Within r2SCAN+rVV10, a single N adatom on Cu(110) is found to have a dTS(ad–Cu), shortest, lowest-barrier hop of 1.87 Å, an elevation above the unadsorbed surface's outermost atom at the activated state of the easiest hop of 0.44 Å, a Bader charge at the transition state for the most favourable hop of -1.08 e and a size of the adatom's Hirshfeld spin moment at the activated state of the easiest hop of 0.00 μ_B.